Computed values

BaF2 (barium difluoride) (Fm-3m), C1 (fluorite) structure, fully relaxed tensile deformation in the [100] direction by DFT-r2SCAN (remark: past the first instability in r2SCAN) => smallest fluorine–fluorine separation at maximum stress between atoms that were neighbours at zero strain 3 angstrom, d_max(F–F) at peak stress over the neighbour pairs of the undeformed lattice 4.65 angstrom, d_min(Ba–F) at peak stress (neighbor pairs of the unstrained lattice) 3.14 angstrom, longest Ba-F distance at maximum stress among pairs that are neighbours in the undeformed lattice 3.14 angstrom
Ni(111) (clean surface), ordered monolayer of the carboxylic acid C13H23F3O2 (R-COOH → RCOO* + ½ H2, R = 12,12,12-trifluorododecyl), packing density 3.85 molecules/nm², 1 per supercell by rev-vdW-DF2 (remark: not checked against measurements; uncertain by about 0.2 μB) => spin moment of the ferromagnetic slab after coating minus that before 0.1 μB per molecule
Ir interstitial in a-TiO2, mean of per-cell minimum-energy sites by PBEsol on r2SCAN geometries (remark: not checked against measurements; a learned potential made the glass) => E(+3/+1) - E_VBM 1.80 eV
hydroxylated (1-102) surface of α-Al2O3 with OH coverages of 4.1 nm⁻² (terminal) and 4.1 nm⁻² (bridging), C atom (bonded to H and 2 C; one of 5 alike) of intact adsorbed aniline, adsorbed at a surface density of 0.82 × 10¹⁴ per cm² by r2SCAN+rVV10 => bond distance R(C–H) 1.08 angstrom, r(C-C) 1.39 angstrom, height relative to the topmost heavy atom of the surface before adsorption 1.9 angstrom
surface reaction SiH3N(CH3)2(a) → N(CH3)2(a) + SiH3(a) on Si-terminated TaSi2(10-12) with F preadsorbed at 15.7 atoms nm⁻², cell cross-section 1.53 nm^2 by harmonic transition-state theory on r2SCAN+rVV10//rev-vdW-DF2 (remark: the same calculation in rev-vdW-DF2 missed its lab check on clean surfaces' barriers; the layer has a lower arrangement that the search missed; the barrier may be too high, as the path starts above the reactants' lowest state; the surface itself rearranges; counts from the reactant's rearranged layer; the top may be too high, as its layer is in a higher form than the reactant's; the search may have missed a lower arrangement of the layer; may include a further rebuilding of the surface; only an estimate, as no saddle converged; may be too fast, as any rise to the separated fragments isn't counted) => log10 of the unblocked reaction probability per gas-surface encounter at 300 °C (no blocking by the layer) -17.2
baddeleyite-type hafnium(IV) oxide, Ir atom occupying a Hf lattice site, charge -2, spin 1/2, about C1 symmetry, nucleus: Hf with 7 O at 2.04 to 2.21 Å, 3.56 Å from the atom with the most spin by r2SCAN on HSE06 geometries (remark: hardly checked against measurements for such a metal; this charge is never the stable one; the isotropic part lacks core polarization) => isotropic hyperfine coupling constant of ¹⁷⁷Hf 5.86 MHz, ¹⁷⁷Hf anisotropic hyperfine parameter b (A∥ = a + 2b) 0.48 MHz
amorphous Hf2Si2O5N2, reaction Si-O + HBr → Si-Br + H-O of one molecule with one Si-O bond, at one 1.6 Å bond picked for a low transition state and for a low product, with the attacked Si bonded to 3 O and 1 N, and the leaving O to 1 Si and 1 Hf at an angle of 137° to the bond by PBE0-D3(BJ) on r2SCAN+rVV10 geometries (remark: a learned potential made the glass; the highest of 2 saddles; the attacked bond doesn't fully break) => calculated Eg (Γ point, TS) 4.96 eV
h-BN (P63/mmc), C on B's site next to interstitial H, at the measured lattice, charge +1, spin 1/2, about C3v symmetry, nucleus: N with 1 C at 1.43 Å and 2 B at 1.47 Å, 2.03 Å from the atom with the most spin, mean of 3 alike by r2SCAN on HSE06 geometries (remark: this charge is never the stable one) => ¹⁴N NQCC 2.64 MHz, Voronoi spin population of the atom 0.150 electrons